Simulation summary

Nb$_{5}$NaSe$_{8}$ (C2/m), start: PBEsol; G0W0 from PBEsol; G0W0 quasiparticle weight at the Fermi level (PBEsol starting point): 0.67; G0W0 band narrowing at the Fermi level (PBEsol starting point): -7 %; G0W0 occupied bandwidth (PBEsol starting point): 6.76 eV